DFT results

Calculations on ordered Ge0.75Si0.25 (R3m) (+1.2% biaxial strain in the (11-20) plane) with GGA-PBEsol yield a volume per atom of 22.6 Å³/atom.